DFT results

Formula & Symmetry & Functional & Result \\
\hline
La$_2$Pt$_6$P$_3$ & I4$_1$/amd, #141 & DFT-r2SCAN & real permittivity ε′ at 633 nm 2.0; imaginary part of the dielectric constant at a wavelength of 633 nm 17 \\
Ba$_4$NpZr$_3$O$_{12}$ & Im$\bar{3}$m, #229 & r2SCAN+U & heat of formation -3.6 eV/atom \\